Computed values

With r2SCAN, we obtain for β-HgB₄O₇ an rms displacement u_rms of Hg along [100] at T = 298 K of 0.088 angstrom, a √⟨u_b²⟩ of Hg at 298 K of 0.093 angstrom, a square root of the c-axis mean-square displacement (MSD) of Hg at 298 K of 0.085 angstrom, an rms displacement u_rms of B along [100] at T = 298 K of 0.060 angstrom, a √⟨u_b²⟩ of B at 298 K of 0.062 angstrom and a square root of the c-axis mean-square displacement (MSD) of B at 298 K of 0.060 angstrom. With r2SCAN, we obtain for PdPtS2 (Pmmm) an rms displacement u_rms of Pd along [100] at T = 298 K of 0.083 angstrom, a √⟨u_b²⟩ of Pd at 298 K of 0.094 angstrom, a square root of the c-axis mean-square displacement (MSD) of Pd at 298 K of 0.071 angstrom, an rms displacement u_rms of Pt along [100] at T = 298 K of 0.095 angstrom, a √⟨u_b²⟩ of Pt at 298 K of 0.074 angstrom and a square root of the c-axis mean-square displacement (MSD) of Pt at 298 K of 0.070 angstrom. With r²SCAN+rVV10, we obtain for Sc₂VTe₄ (Cm) an rms displacement u_rms of Te along [100] at T = 298 K of 0.094 angstrom, a √⟨u_b²⟩ of Te at 298 K of 0.092 angstrom and a square root of the c-axis mean-square displacement (MSD) of Te at 298 K of 0.091 angstrom. With r2SCAN, we obtain for HfZrTiPd₄As₄ (Pm) an rms displacement u_rms of As along [100] at T = 298 K of 0.078 angstrom, a √⟨u_b²⟩ of As at 298 K of 0.073 angstrom and a square root of the c-axis mean-square displacement (MSD) of As at 298 K of 0.075 angstrom. Calculations on D024 TiPd₃ (P6₃/mmc) with r2SCAN yield a square root of the c-axis mean-square displacement (MSD) of Ti at 298 K of 0.078 angstrom, an rms displacement of Ti perpendicular to c at 298 K of 0.077 angstrom, a square root of the c-axis mean-square displacement (MSD) of Pd at 298 K of 0.072 angstrom and an rms displacement of Pd perpendicular to c at 298 K of 0.070 angstrom. Calculations on Y2CoGa8 (P4/mmm) with r2SCAN yield a square root of the c-axis mean-square displacement (MSD) of Y at 298 K of 0.070 angstrom, an rms displacement of Y perpendicular to c at 298 K of 0.069 angstrom, a square root of the c-axis mean-square displacement (MSD) of Co at 298 K of 0.076 angstrom, an rms displacement of Co perpendicular to c at 298 K of 0.070 angstrom, a square root of the c-axis mean-square displacement (MSD) of Ga at 298 K of 0.098 angstrom and an rms displacement of Ga perpendicular to c at 298 K of 0.103 angstrom. Calculations on BaCu₂O₂ (I4₁/amd) with r2SCAN yield a square root of the c-axis mean-square displacement (MSD) of Ba at 298 K of 0.096 angstrom, an rms displacement of Ba perpendicular to c at 298 K of 0.109 angstrom, a square root of the c-axis mean-square displacement (MSD) of Cu at 298 K of 0.139 angstrom, an rms displacement of Cu perpendicular to c at 298 K of 0.116 angstrom, a square root of the c-axis mean-square displacement (MSD) of O at 298 K of 0.106 angstrom and an rms displacement of O perpendicular to c at 298 K of 0.127 angstrom. With r²SCAN+U+rVV10, we obtain for Ra2MnCl6 (P21/c) an rms displacement u_rms of Cl along [100] at T = 298 K of 0.146 angstrom, a √⟨u_b²⟩ of Cl at 298 K of 0.146 angstrom and a square root of the c-axis mean-square displacement (MSD) of Cl at 298 K of 0.141 angstrom. Calculations on Ca₃Al₂As₄ (Pnnm) with r2SCAN yield an rms displacement u_rms of As along [100] at T = 298 K of 0.104 angstrom, a √⟨u_b²⟩ of As at 298 K of 0.084 angstrom and a square root of the c-axis mean-square displacement (MSD) of As at 298 K of 0.082 angstrom. With r²SCAN+U, we obtain for columbite-type NiV₂O₆ an rms displacement u_rms of Ni along [100] at T = 298 K of 0.070 angstrom, a √⟨u_b²⟩ of Ni at 298 K of 0.071 angstrom, a square root of the c-axis mean-square displacement (MSD) of Ni at 298 K of 0.063 angstrom, an rms displacement u_rms of V along [100] at T = 298 K of 0.063 angstrom, a √⟨u_b²⟩ of V at 298 K of 0.061 angstrom and a square root of the c-axis mean-square displacement (MSD) of V at 298 K of 0.061 angstrom. With r²SCAN+rVV10, we obtain for RbAuCl4 (C2/c) an rms displacement u_rms of Cl along [100] at T = 298 K of 0.188 angstrom, a √⟨u_b²⟩ of Cl at 298 K of 0.176 angstrom and a square root of the c-axis mean-square displacement (MSD) of Cl at 298 K of 0.181 angstrom. With r2SCAN, we obtain for FeIr2 (Cmcm) an rms displacement u_rms of Fe along [100] at T = 298 K of 0.062 angstrom, a √⟨u_b²⟩ of Fe at 298 K of 0.064 angstrom, a square root of the c-axis mean-square displacement (MSD) of Fe at 298 K of 0.066 angstrom, an rms displacement u_rms of Ir along [100] at T = 298 K of 0.058 angstrom, a √⟨u_b²⟩ of Ir at 298 K of 0.055 angstrom and a square root of the c-axis mean-square displacement (MSD) of Ir at 298 K of 0.054 angstrom. Calculations on RbKS (Pnma) with r²SCAN+rVV10 yield an rms displacement u_rms of Rb along [100] at T = 298 K of 0.159 angstrom, a √⟨u_b²⟩ of Rb at 298 K of 0.168 angstrom, a square root of the c-axis mean-square displacement (MSD) of Rb at 298 K of 0.171 angstrom, an rms displacement u_rms of K along [100] at T = 298 K of 0.168 angstrom, a √⟨u_b²⟩ of K at 298 K of 0.145 angstrom and a square root of the c-axis mean-square displacement (MSD) of K at 298 K of 0.143 angstrom. Calculations on InHf₂(PO₄)₃ (R3̄c) with r2SCAN yield a square root of the c-axis mean-square displacement (MSD) of In at 298 K of 0.168 angstrom, an rms displacement of In perpendicular to c at 298 K of 0.236 angstrom, a square root of the c-axis mean-square displacement (MSD) of Hf at 298 K of 0.062 angstrom, an rms displacement of Hf perpendicular to c at 298 K of 0.067 angstrom, a square root of the c-axis mean-square displacement (MSD) of P at 298 K of 0.071 angstrom and an rms displacement of P perpendicular to c at 298 K of 0.073 angstrom. With r²SCAN+rVV10, we obtain for CsNdZnTe3 (Cmcm) an rms displacement u_rms of Cs along [100] at T = 298 K of 0.144 angstrom, a √⟨u_b²⟩ of Cs at 298 K of 0.145 angstrom, a square root of the c-axis mean-square displacement (MSD) of Cs at 298 K of 0.201 angstrom, an rms displacement u_rms of Nd along [100] at T = 298 K of 0.104 angstrom, a √⟨u_b²⟩ of Nd at 298 K of 0.145 angstrom and a square root of the c-axis mean-square displacement (MSD) of Nd at 298 K of 0.111 angstrom. Calculations on NiMn2O6 (P-31m) with r²SCAN+U yield a square root of the c-axis mean-square displacement (MSD) of Ni at 298 K of 0.067 angstrom, an rms displacement of Ni perpendicular to c at 298 K of 0.061 angstrom, a square root of the c-axis mean-square displacement (MSD) of Mn at 298 K of 0.064 angstrom, an rms displacement of Mn perpendicular to c at 298 K of 0.060 angstrom, a square root of the c-axis mean-square displacement (MSD) of O at 298 K of 0.082 angstrom and an rms displacement of O perpendicular to c at 298 K of 0.071 angstrom. With r2SCAN, we obtain for HgCd(SCN)₄ (I4̄) a square root of the c-axis mean-square displacement (MSD) of Hg at 298 K of 0.225 angstrom, an rms displacement of Hg perpendicular to c at 298 K of 0.183 angstrom, a square root of the c-axis mean-square displacement (MSD) of Cd at 298 K of 0.242 angstrom, an rms displacement of Cd perpendicular to c at 298 K of 0.185 angstrom, a square root of the c-axis mean-square displacement (MSD) of C at 298 K of 0.215 angstrom and an rms displacement of C perpendicular to c at 298 K of 0.186 angstrom. With r²SCAN+rVV10, we obtain for ordered Hg₀.₅Zn₀.₅Te (Pna2₁) an rms displacement u_rms of Hg along [100] at T = 298 K of 0.178 angstrom, a √⟨u_b²⟩ of Hg at 298 K of 0.176 angstrom, a square root of the c-axis mean-square displacement (MSD) of Hg at 298 K of 0.173 angstrom, an rms displacement u_rms of Zn along [100] at T = 298 K of 0.140 angstrom, a √⟨u_b²⟩ of Zn at 298 K of 0.140 angstrom and a square root of the c-axis mean-square displacement (MSD) of Zn at 298 K of 0.138 angstrom. With r2SCAN, we obtain for Tl₂Cu₂NpS₄ (C2/m) an rms displacement u_rms of Np along [100] at T = 298 K of 0.082 angstrom, a √⟨u_b²⟩ of Np at 298 K of 0.079 angstrom, a square root of the c-axis mean-square displacement (MSD) of Np at 298 K of 0.105 angstrom, an rms displacement u_rms of S along [100] at T = 298 K of 0.103 angstrom, a √⟨u_b²⟩ of S at 298 K of 0.104 angstrom and a square root of the c-axis mean-square displacement (MSD) of S at 298 K of 0.114 angstrom. With r2SCAN, we obtain for Mg₃Ta₂O₈ (Cmce) an rms displacement u_rms of O along [100] at T = 298 K of 0.081 angstrom, a √⟨u_b²⟩ of O at 298 K of 0.083 angstrom and a square root of the c-axis mean-square displacement (MSD) of O at 298 K of 0.080 angstrom. With r²SCAN+rVV10, we obtain for Mg₂In₂SeS₄ (P3̄m1) a square root of the c-axis mean-square displacement (MSD) of Mg at 298 K of 0.120 angstrom, an rms displacement of Mg perpendicular to c at 298 K of 0.116 angstrom, a square root of the c-axis mean-square displacement (MSD) of In at 298 K of 0.119 angstrom, an rms displacement of In perpendicular to c at 298 K of 0.109 angstrom, a square root of the c-axis mean-square displacement (MSD) of Se at 298 K of 0.099 angstrom and an rms displacement of Se perpendicular to c at 298 K of 0.100 angstrom. With r2SCAN, we obtain for AgBF4 (Pnma) an rms displacement u_rms of Ag along [100] at T = 298 K of 0.131 angstrom, a √⟨u_b²⟩ of Ag at 298 K of 0.192 angstrom, a square root of the c-axis mean-square displacement (MSD) of Ag at 298 K of 0.154 angstrom, an rms displacement u_rms of B along [100] at T = 298 K of 0.131 angstrom, a √⟨u_b²⟩ of B at 298 K of 0.141 angstrom and a square root of the c-axis mean-square displacement (MSD) of B at 298 K of 0.126 angstrom. Calculations on SrRhRuO₆ (P312) with r2SCAN yield a square root of the c-axis mean-square displacement (MSD) of Sr at 298 K of 0.080 angstrom, an rms displacement of Sr perpendicular to c at 298 K of 0.101 angstrom, a square root of the c-axis mean-square displacement (MSD) of Rh at 298 K of 0.082 angstrom, an rms displacement of Rh perpendicular to c at 298 K of 0.068 angstrom, a square root of the c-axis mean-square displacement (MSD) of Ru at 298 K of 0.085 angstrom and an rms displacement of Ru perpendicular to c at 298 K of 0.068 angstrom. With r2SCAN, we obtain for Mg₄IrPdSi₂ (P6̄m2) a square root of the c-axis mean-square displacement (MSD) of Mg at 298 K of 0.087 angstrom, an rms displacement of Mg perpendicular to c at 298 K of 0.094 angstrom, a square root of the c-axis mean-square displacement (MSD) of Ir at 298 K of 0.067 angstrom, an rms displacement of Ir perpendicular to c at 298 K of 0.059 angstrom, a square root of the c-axis mean-square displacement (MSD) of Pd at 298 K of 0.080 angstrom and an rms displacement of Pd perpendicular to c at 298 K of 0.070 angstrom. Calculations on Ca2MoO4 (Pbca) with r²SCAN+U yield an rms displacement u_rms of Ca along [100] at T = 298 K of 0.090 angstrom, a √⟨u_b²⟩ of Ca at 298 K of 0.087 angstrom, a square root of the c-axis mean-square displacement (MSD) of Ca at 298 K of 0.073 angstrom, an rms displacement u_rms of Mo along [100] at T = 298 K of 0.057 angstrom, a √⟨u_b²⟩ of Mo at 298 K of 0.057 angstrom and a square root of the c-axis mean-square displacement (MSD) of Mo at 298 K of 0.066 angstrom. With r2SCAN, we obtain for Ba3ZnO4 (R-3c) a square root of the c-axis mean-square displacement (MSD) of Ba at 298 K of 0.095 angstrom, an rms displacement of Ba perpendicular to c at 298 K of 0.093 angstrom, a square root of the c-axis mean-square displacement (MSD) of Zn at 298 K of 0.107 angstrom, an rms displacement of Zn perpendicular to c at 298 K of 0.087 angstrom, a square root of the c-axis mean-square displacement (MSD) of O at 298 K of 0.130 angstrom and an rms displacement of O perpendicular to c at 298 K of 0.102 angstrom. With r2SCAN, we obtain for edgarbaileyite (Hg₆Si₂O₇) an rms displacement u_rms of O along [100] at T = 298 K of 0.093 angstrom, a √⟨u_b²⟩ of O at 298 K of 0.143 angstrom and a square root of the c-axis mean-square displacement (MSD) of O at 298 K of 0.137 angstrom. Calculations on NiGa(BO₃)₂ (P1̄) with r²SCAN+U yield an rms displacement u_rms of B along [100] at T = 298 K of 0.058 angstrom, a √⟨u_b²⟩ of B at 298 K of 0.060 angstrom, a square root of the c-axis mean-square displacement (MSD) of B at 298 K of 0.071 angstrom, an rms displacement u_rms of O along [100] at T = 298 K of 0.061 angstrom, a √⟨u_b²⟩ of O at 298 K of 0.062 angstrom and a square root of the c-axis mean-square displacement (MSD) of O at 298 K of 0.075 angstrom. Calculations on BaSnS₂ (P2₁/c) with r²SCAN+rVV10 yield an rms displacement u_rms of S along [100] at T = 298 K of 0.118 angstrom, a √⟨u_b²⟩ of S at 298 K of 0.132 angstrom and a square root of the c-axis mean-square displacement (MSD) of S at 298 K of 0.120 angstrom. With r²SCAN+U, we obtain for Ba₂MnO₃ (C2/c) an rms displacement u_rms of O along [100] at T = 298 K of 0.117 angstrom, a √⟨u_b²⟩ of O at 298 K of 0.101 angstrom and a square root of the c-axis mean-square displacement (MSD) of O at 298 K of 0.101 angstrom. Calculations on Mg2HfO4 (C2/m) with r2SCAN yield an rms displacement u_rms of Mg along [100] at T = 298 K of 0.071 angstrom, a √⟨u_b²⟩ of Mg at 298 K of 0.070 angstrom, a square root of the c-axis mean-square displacement (MSD) of Mg at 298 K of 0.075 angstrom, an rms displacement u_rms of Hf along [100] at T = 298 K of 0.072 angstrom, a √⟨u_b²⟩ of Hf at 298 K of 0.059 angstrom and a square root of the c-axis mean-square displacement (MSD) of Hf at 298 K of 0.063 angstrom. Calculations on CrMoSiO6 (P42nm) with r²SCAN+U yield a square root of the c-axis mean-square displacement (MSD) of O at 298 K of 0.058 angstrom and an rms displacement of O perpendicular to c at 298 K of 0.064 angstrom.